DFT results

At the PET-OMat-S (machine-learned potential) level, the neutral V_K defect (site 1 of 2) in KTcCl₃ (Cc) (40-atom supercell, referenced to the pure elements) shows a defect formation enthalpy ΔHf of 2.15 eV.